MS-PBEl run on Hg3S2Te (Cc), (010) face, 6.5 Å film finished: electron affinity = 4.21 eV
HSE06 run on VW2Si6 (C222), (001) face, 6.4 Å film finished: work function = 4.31 eV
PBEsol run on Cr5Al (P4/mmm), (110) face, 8.1 Å film (remark: doubtful) finished: calculated band gap = 0.00 eV
HSE06 run on CaZrTeO6 (P312) finished: calculated widest gap near the Fermi level = 4.676 eV, calculated gap between filled and empty levels = 4.676 eV
PBEsol run on SmCo2Si2 (I4/mmm), (101) surface, 7.2 Å film finished: surface energy = 2.09 J/m²
PBEsol run on Ta3WRu2, (101) thin film, about 9 Å thick ({310} on the underlying cubic axes), with Cu for the outermost Ru finished: mean distance to the nearest neighbour = 2.662 Å, height between the outermost atoms = 7.858 Å, distance from a replaced site to the nearest atom of the rest of the film = 2.628 Å
PBEsol run on LaCoSi3 (I4mm) finished: density of states within about 0.2 eV of the Fermi level = 0.382 states/eV per atom
PBEsol run on Al6NAsSb4 (C2), Te_Sb defect (site 1 of 4), 4.17% Te finished: density of states within about 0.4 eV of the Fermi level = 0.132 states/eV per atom
revTPSS run on PbSnO3 (C2/m) finished: median energy of the optical transitions = 6.110 eV
LAK run on HfMoSi4 (P4/mmm), Va_Mo[0] defect, 24-atom cell, from the pure elements (remark: doubtful: it includes the strain energy of another functional's geometry) finished: formation energy = 4.54 eV
r2SCAN run on SrLa5In4 (P4/mmm), (110) surface, 8.3 Å film finished: surface energy = 0.71 J/m²
r2SCAN run on Mg2AgAlS4 (I-42m), (100) face, 14.2 Å film finished: surface energy = 0.94 J/m²
r2SCAN+SOC run on ZrRuIn (Cmcm), (010) face, 11.8 Å film (remark: doubtful: it includes the strain energy of another functional's geometry) finished: surface energy = 0.91 J/m²
HSE06 run on CaY2Pd (P4/mmm), (110) face, 7.5 Å film (remark: doubtful: it includes the strain energy of another functional's geometry) finished: surface energy = 0.78 J/m²
LDA run on MgZnO2 (C222), neutral Mg vacancy (site 2 of 2), 24-atom cell, from the pure elements (remark: doubtful: it includes the strain energy of another functional's geometry) finished: formation energy = 8.25 eV
r2SCAN run on Pd6InSb (P-6m2), neutral N interstitial, 24-atom cell, from the pure elements finished: formation energy = 2.70 eV
optB86b-vdW run on FeSi2 (P4/mmm), (110) surface, 9.5 Å film finished: density of states within about 0.2 eV of the Fermi level = 0.499 states/eV per atom
r2SCAN run on Sn3GeSi10 (Cm), P_Si defect (site 9 of 10), 1 in 50 finished: density of states within about 0.4 eV of the Fermi level = 0.138 states/eV per atom
r2SCAN run on Mo2WPt6Ni3 (Cmmm) finished: volume = 14.1 Å³ per atom
PBEsol run on Ti6N2O (P-31m) finished: density of states within about 0.2 eV of the Fermi level = 0.921 states/eV per atom, elastic constant C11 = 388.9 GPa, elastic constant C12 = 78.20 GPa, elastic constant C13 = 94.02 GPa, elastic constant C33 = 395.6 GPa, elastic constant C44 = 21.92 GPa
PET-OMat-S (machine-learned potential) run on Ca2Zn3Al (P63/mmc) finished: shear modulus (Hill average) = 27.51 GPa, Young's modulus (Hill average) = 69.03 GPa, elastic constant C11 = 78.70 GPa, elastic constant C12 = 30.95 GPa, elastic constant C13 = 27.72 GPa, elastic constant C33 = 92.19 GPa
r2SCAN run on SrZn3 (Pmmn), (100) face, 6.4 Å film finished: work function = 2.02 eV
HSE12 run on WMoRu3Co3 (P-6m2), Rh_Ru defect, 1 in 9 finished: density of states within about 0.4 eV of the Fermi level = 0.304 states/eV per atom
HSE06 run on PdNi3Ga3Al (R3), Ga_Pd[0] defect, 32-atom cell, from the pure elements (remark: doubtful: it includes the strain energy of another functional's geometry) finished: formation energy = 1.47 eV